{"formula": "PdNiGe", "sg": "P4/nmm", "case": "substitutional As on the Pd site, 1 out of 8", "xc": "PBEsol", "substitution energy E_sub [eV]": 2.3}
{"formula": "Ti₄Co₇Ge₃Si₃", "sg": "R3m", "case": "substitutional Cu on the Co site (12-fold site), 1 out of 14", "xc": "r²SCAN+rVV10", "substitution energy E_sub [eV]": 0.9}
{"formula": "RhSbS3", "case": "Ir substituting for Rh in a sheet, 1 in 8", "xc": "LDA", "remark": "doubtful: it includes the strain energy of another functional's geometry", "substitution energy E_sub [eV]": 0.5}
{"formula": "hexagonal Y₂O₃", "sg": "P3̄m1", "case": "substitutional Ta on the Y site, 1 out of 18", "xc": "r2SCAN", "substitution energy E_sub [eV]": 5.5}
{"formula": "alpha2-Ti₃Al", "case": "substitutional W on the Ti site, 1 out of 18", "xc": "r2SCAN", "substitution energy E_sub [eV]": 0.5}
{"formula": "ScFe₄Ga", "sg": "F4̄3m", "case": "substitutional Hf on the Sc site, 1 out of 4", "xc": "HSE06", "remark": "doubtful: it includes the strain energy of another functional's geometry", "substitution energy E_sub [eV]": 0.2}
{"formula": "V₅Pd", "sg": "C2/m", "case": "substitutional Nb on the vanadium site (site 2 of 3), 1 out of 20", "xc": "PET-OMat-S (machine-learned potential)", "substitution energy E_sub [eV]": 0.3}
{"formula": "AlB2-type ZrB₂", "case": "substitutional Ru on the Zr site, 1 out of 8", "xc": "OFR2", "substitution energy E_sub [eV]": 4.1}
{"formula": "CaCu₂AlS₄", "sg": "I4̄2m", "case": "substitutional Cd on the Al site, 1 out of 4", "xc": "r2SCAN", "substitution energy E_sub [eV]": 2.6}
{"formula": "Pt2In3", "sg": "P-3m1", "case": "Zr substituting for In (6-fold site), 1 in 18", "xc": "r2SCAN", "remark": "doubtful", "substitution energy E_sub [eV]": -0.7}
{"formula": "Cs₂PdTe₂", "sg": "Pbam", "case": "substitutional Ga on the Pd site, 1 out of 8", "xc": "optPBE-vdW", "substitution energy E_sub [eV]": 1.1}
{"formula": "CoNiZn2", "sg": "Fm-3m", "case": "Li substituting for Ni, 1 in 8", "xc": "GAM", "remark": "doubtful: it includes the strain energy of another functional's geometry", "substitution energy E_sub [eV]": 0.8}
{"formula": "Cu₂CoTi₃S₈", "sg": "R3̄m", "case": "substitutional Br on the S site (next to 1 Cu and 3 Ti), 1 out of 16", "xc": "r2SCAN", "substitution energy E_sub [eV]": 0.2}
{"formula": "YRu₄Sn₆", "sg": "I4̄2m", "case": "substitutional Bi on the Sn site (site 1 of 2), 1 out of 18", "xc": "LDA", "remark": "doubtful: it includes the strain energy of another functional's geometry", "substitution energy E_sub [eV]": 0.5}
{"formula": "CsRbAuP", "sg": "Amm2", "case": "substitutional Ge on the P site (6-fold site), 1 out of 8", "xc": "r2SCAN", "substitution energy E_sub [eV]": 1.3}
{"formula": "La₂MnIr₃", "sg": "R3̄m", "case": "substitutional Ag on the Ir site, 1 out of 12", "xc": "MACE-MPA-0 (machine-learned potential)", "substitution energy E_sub [eV]": 1.3}